{"formula": "amorphous boron-carbon-nitrogen (25 at.% B, 65 at.% C and 10 at.% N, mass density 3.268 g cm⁻³)", "xc": "r2SCAN meta-GGA", "remark": "a learned potential made the glass", "εs": 10.9}
{"formula": "amorphous SiBC:H (10 at.% Si, 35 at.% B, 30 at.% C and 25 at.% H, mass density 1.457 g cm⁻³)", "xc": "r2SCAN meta-GGA", "remark": "a learned potential made the glass", "εs": 5.86}
{"formula": "amorphous germanium-arsenic-antimony-selenium (10 at.% Ge, 10 at.% As, 35 at.% Sb and 45 at.% Se)", "xc": "r2SCAN meta-GGA", "remark": "a learned potential made the glass", "εs": 23.5}
{"formula": "amorphous germanium-tellurium-selenium (20 at.% Ge, 25 at.% Te and 55 at.% Se)", "xc": "r2SCAN meta-GGA", "remark": "a learned potential made the glass", "εs": 13.5}
{"formula": "amorphous Zr27.7La9.2O50.4N12.6", "xc": "r2SCAN meta-GGA", "remark": "a learned potential made the glass", "εs": 26.5}
{"formula": "amorphous Hf59Nb29Y12 oxide", "xc": "r2SCAN meta-GGA", "remark": "a learned potential made the glass", "εs": 20.1}
{"formula": "amorphous B15.3Y13.6Si11.2O47.9N12", "xc": "r2SCAN meta-GGA", "remark": "a learned potential made the glass", "εs": 10.3}
{"formula": "amorphous SiCN:H (15 at.% Si, 23 at.% C, 20 at.% N and 42 at.% H, mass density 2.469 g cm⁻³)", "xc": "r2SCAN meta-GGA", "remark": "a learned potential made the glass", "εs": 6.23}
{"formula": "amorphous Al25.4Si16.9O28.8N28.8", "xc": "r2SCAN meta-GGA", "remark": "a learned potential made the glass", "εs": 8.42}
{"formula": "amorphous Si20.5B11.1Al4.3O64.1", "xc": "r2SCAN meta-GGA", "remark": "a learned potential made the glass", "εs": 3.83}
{"formula": "amorphous Zn19.2Si11.7In4.3W3.9O60.9", "xc": "r2SCAN meta-GGA", "remark": "a learned potential made the glass", "εs": 9.72}
{"formula": "amorphous Si30.1B7.5O44.3N18.1", "xc": "r2SCAN meta-GGA", "remark": "a learned potential made the glass", "εs": 4.75}
{"formula": "amorphous Al21.6B18.4O60", "xc": "r2SCAN meta-GGA", "remark": "a learned potential made the glass", "εs": 6.39}
{"formula": "amorphous La17Nb12.9Zr4.1O66", "xc": "r2SCAN meta-GGA", "remark": "a learned potential made the glass", "εs": 21.9}
{"formula": "amorphous Hf22.3La14.3O58.4N5.1", "xc": "r2SCAN meta-GGA", "remark": "a learned potential made the glass", "εs": 21.6}
{"formula": "amorphous germanium-antimony-tellurium-sulfur (18 at.% Ge, 26 at.% Sb, 9 at.% Te and 47 at.% S)", "xc": "r2SCAN meta-GGA", "remark": "a learned potential made the glass", "εs": 16.9}